Cu4Te in P-3, #147 by r2SCAN meta-GGA => formation energy per atom 0.01 eV atom⁻¹